Computed values

germanium (Ge), v_Ge–S_Ge, at the measured lattice, charge +1, spin 1/2, about Cs symmetry, nucleus: Ge with 4 Ge at 2.44 to 2.48 Å, 2.48 Å from the atom with the most spin, mean of 2 alike
functional: r²SCAN on HSE06 geometries
remark: probably depends on the cell's size; sensitive to the k-mesh; rough, as it's sensitive to the k-mesh; the isotropic part lacks core polarization
isotropic ⁷³Ge hyperfine coupling a: -7.96 MHz
axial ⁷³Ge hyperfine coupling b (A∥ = a + 2b): -2.32 MHz